Calculated properties

Ag<sub>2</sub>BaBi<sub>2</sub> (#2), Zn atom occupying an Ag lattice site (ZnAg) (6-fold site), site fraction 1/12
functional: r2SCAN+rVV10+SOC
remark: doubtful: it includes the strain energy of another functional's geometry
ΔE<sub>sub</sub>: -0.04 eV

Ag<sub>4</sub>BaCa<sub>2</sub>La (#166), K atom occupying a Ba lattice site (KBa), site fraction 1/4
functional: r2SCAN+D3(BJ)
ΔE<sub>sub</sub>: 1.01 eV